Calculated properties

rhombohedral Al3Ga4N7 (space group R3m) was studied in PET-OMAD-S (machine-learned potential) (remark: without LO-TO splitting), where its highest-frequency Γ mode without LO–TO splitting equals 755 cm-1. monoclinic Cu3NiPt2 (space group C2/m) was studied in PBEsol (remark: without LO-TO splitting), where its highest-frequency Γ mode without LO–TO splitting equals 261 cm-1. Within HSE12, cubic InCo2Mn (space group Fm-3m) (remark: doubtful; without LO-TO splitting) is found to have a highest-frequency Γ mode without LO–TO splitting of 216 cm-1. ScLiAlSn (space group Pmmm) was studied in HSE12s (remark: without LO-TO splitting), where its highest-frequency Γ mode without LO–TO splitting equals 369 cm-1. hexagonal Zr5HfSe6 (space group P-62m) was studied in SevenNet-0 (machine-learned potential) (remark: without LO-TO splitting), where its highest-frequency Γ mode without LO–TO splitting equals 223 cm-1. tetragonal CaRu2BPb2 (space group P4/mmm) was studied in PET-OMAD-S (machine-learned potential) (remark: without LO-TO splitting), where its highest-frequency Γ mode without LO–TO splitting equals 498 cm-1. Within PBEsol, tetragonal AgCsBr2I (space group I4/mmm) (remark: doubtful; without LO-TO splitting) is found to have a highest-frequency Γ mode without LO–TO splitting of 179 cm-1. Within PET-OMat-S (machine-learned potential), orthorhombic Ni2La3Ge2 (space group Immm) (remark: without LO-TO splitting) is found to have a highest-frequency Γ mode without LO–TO splitting of 208 cm-1. rock-salt AmP was studied in PBEsol (remark: without LO-TO splitting), where its highest-frequency Γ mode without LO–TO splitting equals 219 cm-1. rhombohedral Ga2ZnAsPO7 (space group R3) was studied in SevenNet-0+D3(BJ) (machine-learned potential) (remark: without LO-TO splitting), where its highest-frequency Γ mode without LO–TO splitting equals 890 cm-1. A sheet of SnMgSSe (+0.75% biaxial strain in its plane) was studied in PBEsol (remark: without LO-TO splitting), where its highest-frequency Γ mode without LO–TO splitting equals 432 cm-1. Within r2SCAN, tetragonal NiUSb2 (space group P4/nmm) (remark: not the ground state; doubtful; without LO-TO splitting) is found to have a highest-frequency Γ mode without LO–TO splitting of 198 cm-1.